KHCl2 (R-3m)
functional: AM05
polycrystalline shear modulus in the Voigt-Reuss-Hill approximation: 2.40 GPa
polycrystalline Young's modulus (Hill): 6.66 GPa
elastic stiffness c11: 12.46 GPa
elastic stiffness c12: 7.28 GPa
elastic stiffness c13: 8.41 GPa

Bi$_{2}$Sb$_{2}$Se$_{3}$Te$_{3}$ (P2/m)
functional: PET-OMAD-S (machine-learned potential)
remark: doubtful: it includes the strain energy of another functional's geometry
E$_{f}$: -0.23 eV per atom

Cu2InGaSe2Te2 (C2)
functional: r2SCAN
V/N: 26.0 Å³ per atom

HgTa$_{2}$O$_{6}$ (P4$_{2}$/mnm), -1.5% biaxial strain in the (001) plane
functional: r2SCAN
V/N: 12.6 Å³ per atom

BaIn (P$\bar{1}$)
functional: r2SCAN
volumetric mass density: 5.433 g cm⁻³
average distance from each atom to its closest neighbor: 3.317 Å
cell parameter a: 6.709 Å
b-axis length: 6.720 Å
cell parameter along the c axis: 7.288 Å
mean In-site bond distance (CN = 2): 3.098 Å

Y$_{2}$TaN$_{3}$O (Immm), at 15 GPa
functional: PBEsol
V/N: 12.5 Å³ per atom

Be$_{2}$Ag$_{4}$SiGeTe$_{8}$ (Amm2)
functional: PBEsol
E$_{f}$: -0.06 eV per atom

Y$_{2}$FeC$_{2}$ (C2/m)
functional: PBEsol+DMFT
highest long-lived on-site d-electron moment in the paramagnetic (PM) phase: 0.600 μB
largest unscreened (instantaneous) d-shell local moment: 1.820 μB
mass enhancement factor: 1.688